DFT results

Q: What does r2SCAN meta-GGA give for Be₂AlF₇ (I4/mmm, No. 139)?
A: The theoretical density is 1.90 g/cm^3 and the cohesive energy Ec is 5.27 eV per atom.

Task: estimate the HSE06 hybrid DFT result for B6O (R-3m).
Answer: calculated Eg^dir 2.82 eV

Q: What does r²SCAN+U give for Cs2FeO(SO4)F (P21/m)?
A: The theoretical density is 4.16 g/cm^3 and the E_hull (compound itself excluded from the hull) is 73 meV atom⁻¹.

Task: estimate the an optimally tuned hybrid (PBE-based) result for potassium difluorophosphate (Pnma, No. 62).
Answer: calculated Eg,dir − Eg,fund (OT hybrid functional) 0.05 eV, tuned fraction of short-range exact exchange 45.1 % and Wannier function spread (tuning orbital) 2.59 Å²

Q: What does r2SCAN meta-GGA give for La₂Au₂Cd (P4/mbm, No. 127)?
A: The theoretical density is 9.77 g/cm^3, the E_hull (compound itself excluded from the hull) is -5 meV atom⁻¹, the cohesive energy Ec is 3.96 eV per atom and the DOS at the Fermi level is 0.81 per eV per atom.

Q: What does r²SCAN+U give for MgCrF₆ (R-3, No. 148)?
A: The calculated Eg^dir is 1.22 eV.

Q: What does DFT (PBE) give for Fe3ZnC (Pm-3m)?
A: The average volume per atom is 11 A^3/atom.

Task: estimate the r²SCAN+U result for Fe₂Cr₃O₈ (C2/m, No. 12).
Answer: maximum local magnetic moment 3.72 Bohr magnetons, μ_0M_s 0.16 T and ferromagnetic stabilization energy relative to the lowest competing magnetic order -99 meV per magnetic atom